[HSE] LaNiAgSi2 (space group P4/nmm), (100) surface, 8.3 Å film: calculated band gap = 0.00 eV
[GGA-PBEsol] As4La5S (space group I4/mmm): density of states within about 0.2 eV of the Fermi level = 0.240 states/eV per atom, shear modulus (Hill average) = 42.92 GPa, Young's modulus (Hill average) = 108.0 GPa, elastic constant C11 = 128.2 GPa, elastic constant C12 = 72.08 GPa, elastic constant C13 = 22.99 GPa
[GAM] BaCu2Si (space group Pmmn), (100) facet, film thickness 6.2 Å (remark: doubtful: it includes the strain energy of another functional's geometry): surface energy = 0.78 J/m2
[PET-OMat-S (machine-learned potential)] Al2CuHf2Ni3 (space group P3m1): formation energy = -0.57 eV/atom